DFT results

SiO2 on the polar faces of 4H-SiC (model 3), C atom (bonded to 3 Si at 1.85 Å; 0.0 Å from the defect's centre; 0.9 Å into the 4H-SiC from the interface at the C face (000-1) of 4H-SiC) at a C dangling bond (backed by three Si) (charge 0; spin moment 1 μB; 0.9 Å into the 4H-SiC from the interface at the C face (000-1) of 4H-SiC) in a stack; HSE06 (remark: one small model of the interface); ground-state C partial charge from intrinsic atomic orbitals -0.82 e